Simulation summary

Calculations on Y2Rh3Cu in R-3m with r²SCAN yield an occupation n_4d per Y atom of 2.1, a normalized first moment of the occupied Y 4d projected density of states about EF of -2.56 eV, an occupation n_4d per Rh atom of 8.4, a normalized first moment of the occupied Rh 4d projected density of states about EF of -2.47 eV, an occupation n_3d per Cu atom of 9.6 and a normalized first moment of the occupied Cu 3d projected density of states about EF of -3.14 eV.

With r²SCAN, we obtain for monoclinic Y2Zn2InAl in Cm an occupation n_4d per Y atom of 2.4, a normalized first moment of the occupied Y 4d projected density of states about EF of -2.00 eV, an occupation n_3d per Zn atom of 9.9, a normalized first moment of the occupied Zn 3d projected density of states about EF of -7.43 eV, an occupation n_5s per In atom of 1.2 and a normalized first moment of the occupied In 5s projected density of states about EF of -6.12 eV.

With r²SCAN, we obtain for tetragonal YNiIrGe2 in I-4m2 an occupation n_4s per Ge atom of 1.3, a normalized first moment of the occupied Ge 4s projected density of states about EF of -9.89 eV, an occupation n_4p per Ge atom of 3.0 and a normalized first moment of the occupied Ge 4p projected density of states about EF of -4.16 eV.

Calculations on trigonal Cr2Zn9Ga3 in P-3m1 with r²SCAN yield an occupation n_4p per Ga atom of 2.6 and a normalized first moment of the occupied Ga 4p projected density of states about EF of -4.11 eV.